Simulation summary

Si(100) covered by Sc₂Sb by r2SCAN with HSE06 band edges (remark: this method failed its lab check) => Schottky barrier Φn 0.10 eV, Schottky barrier Φp 1.02 eV
tetragonal InBi(001)/cubic CaSe(100) contact by r2SCAN+rVV10 with HSE06 band edges (remark: this method failed a lab check: a barrier's change between two metals on one substrate) => Schottky barrier Φn 1.74 eV, Schottky barrier Φp 1.10 eV
NiSi₀.₅Ge₀.₅(010) contact on Si₀.₅Ge₀.₅(001) with Sb at the Ge or Si site of the interface, 1.62·10¹⁴ at./cm² by HSE (remark: an idealized interface; the same calculation in r2SCAN failed its lab check) => n-type Schottky barrier ΦBn 0.50 eV, Schottky barrier height to p-type material, φBp 0.42 eV
α-Ga₂O₃(0001) covered by MgRh by r2SCAN with HSE06 band edges (remark: this method failed its lab check) => Schottky barrier Φn 0.47 eV, Schottky barrier Φp 4.15 eV